Simulation summary

compound, space group, case, theory, remark, result
rhombohedral Ba2BiTaO6, -, "magnesium incorporated on the bismuth sublattice, 1 in 4", r2SCAN, doubtful, energy of substitution -2.90 eV
La-Fe-Al compound LaFeAl4, Pmma, "(001) facet, 6.9 Å film", r2SCAN+SOC, -, surface energy σ 1.04 J/m2
Ni-Cu-Al compound NiCu3Al3, R3m, "(11-20) facet, 6.7 Å film", r2SCAN, -, density of electronic states g(E) within roughly 0.2 eV on either side of the Fermi level 0.434 states/eV per atom
strontium calcium lead sulfide Sr2CaPbS4, P2/m, "neutral calcium-on-strontium antisite (site 1 of 2), 32-atom cell, from the pure elements", PBEsol, -, formation enthalpy -0.01 eV